wurtzite GaN (space group P63mc), Cd on Ga's site next to Zn on Ga's site, net spin 1 μB at charge -1 and 0 μB at charge -2, in a metastable form at charge -2
functional: r2SCAN
remark: the pair isn't bound at some charges; such values missed their lab check
FWHM at 0 K of the luminescence from electron capture by a centre of charge -1: 0.34 eV
spectral width of the emission at T = 0 K (h⁺ capture, initial q = -2): 0.31 eV

4H-SiC (space group P63mc), Cl on C's site next to vanadium (V, which isn't a vacancy) on Si's site, on the quasi-cubic site of C and the quasi-cubic site of Si, net spin 2 μB at charge +2 and 3 μB at charge +1
functional: r2SCAN
remark: the spin is unsure; such values missed their lab check
spectral width of the emission at T = 0 K (h⁺ capture, initial q = +1): 0.46 eV

diamond cubic Si, Pt–C complex (Pt(Si)–Cᵢ), M_tot = 0 μ_B at q = 0, M_tot = 1 μ_B at q = -1, metastable state at q = -1
functional: DD-r2SCAN
remark: the same atoms are lower as another defect; the spin is unsure; such values missed their lab check
FWHM at 0 K of the luminescence from electron capture by a centre of charge 0: 0.09 eV
spectral width of the emission at T = 0 K (h⁺ capture, initial q = -1): 0.08 eV

monoclinic ZrO₂, vanadium at the Zr position, M_tot = 1 μ_B at q = 0, M_tot = 2 μ_B at q = -1
functional: r2SCAN
remark: such values missed their lab check
FWHM at 0 K of the luminescence from electron capture by a centre of charge 0: 0.58 eV